tetragonal Mn1 O6 Ru1 Sn1 (P4_2nm) was studied in r2SCAN+U, where its G-modulus equals 106 GPa, its Young's modulus equals 274 GPa, its Poisson ratio (ν) equals 0.29, its ρ equals 6.38 g/cc, its K equals 208 GPa and its universal anisotropy factor AU equals 1.7.
Within r2SCAN, monoclinic Eu2 Li3 N4 Nb1 (C2/c) is found to have an EFG tensor eigenvalue Vzz for Eu of 22.6 ×10²¹ V/m², a Eu quadrupolar asymmetry parameter ηQ of 0.53, a Eu quadrupolar coupling constant CQ (absolute value) of 494 MHz, a highest Eu NQR frequency of 141 MHz, an EFG tensor eigenvalue Vzz for Nb of 5.27 ×10²¹ V/m² and a Nb quadrupolar asymmetry parameter ηQ of 0.14.
Within r2SCAN, tetragonal Ga1 Sb3 Ta2 (P-4m2) is found to have a shortest Ga–Sb bond length of 2.72 angstrom, a shortest Ta–Ga bond length of 2.86 angstrom and a shortest Ta–Sb bond length of 2.86 angstrom.
Within r2SCAN, Zr6RhSb2 (P-62m) is found to have a spectral reflectance R(λ) at 450 nm of 47 %, a spectral reflectance R(λ) at 550 nm of 54 %, a spectral reflectance R(λ) at 633 nm of 54 % and a spectral reflectance R(λ) at 650 nm of 54 %.